First-principles data

| formula | case | theory | remark | Si–C distance (attacked atom to leaving atom) [Å] | distance between the attacked Si and the O of the molecule [Å] | interatomic distance between the reacting molecule's O and the migrating H [Å] | distance between the leaving C and the transferred H [Å] |
|---|---|---|---|---|---|---|---|
| amorphous silicon oxycarbide with 9% C and no H (modelled as Si42C10O64) | reaction Si-C + CH3OH → Si-OCH3 + H-C of one molecule with one Si-C bond, at one 1.97 Å bond picked for a low product, with the attacked Si bonded to 3 O and 1 C, and the leaving C to 4 Si at angles of 100°, 110° and 111° to the bond, with the molecule beside it, before it reacts | r2SCAN+rVV10 | the glass is a bond-switching model; other bonds change too | 1.96 | 5.78 | 0.97 | 5.61 |